DFT-r2SCAN run on Cs2In7Sb (space group P-4m2) finished: electron velocity at the Fermi level = 6.39 10⁵ m/s, plasma frequency for light polarized along a = 4.21 eV, ωp,b = 4.21 eV, ωp (E ∥ c) = 1.47 eV
DFT-r2SCAN run on PrZn2Ga2 (space group I4/mmm) finished: electron velocity at the Fermi level = 9.05 10⁵ m/s, plasma frequency for light polarized along a = 5.39 eV, ωp,b = 5.39 eV, ωp (E ∥ c) = 5.09 eV
DFT-r2SCAN run on Na2Ga7Ge (space group P-4m2) finished: electron velocity at the Fermi level = 9.18 10⁵ m/s, plasma frequency for light polarized along a = 5.95 eV, ωp,b = 5.95 eV, ωp (E ∥ c) = 1.95 eV